Computed values

vdW-DF predicts that CoNi3Al2 (space group P2/m) has an average DOS within approximately ±0.2 eV of the Fermi level of 0.818 states/eV per atom, an electron spin polarization in an energy window around EF of -34.15 % and a largest local magnetic moment (spin contribution) of 1.301 μ_B.
TM predicts that Mg₃MoP₄ (space group Pmn2₁, orthorhombic) (ε_[100] = +1%, uniaxial) has a volume of 23.3 Å3/atom.
HSE06+D3(BJ) predicts that In4TeSeS2 (space group Cm) has a CBM effective mass of 0.15 m_0.
AM05 predicts that Cu2ZnBr4 (space group P-42m) has a calculated energy gap of 1.43 eV.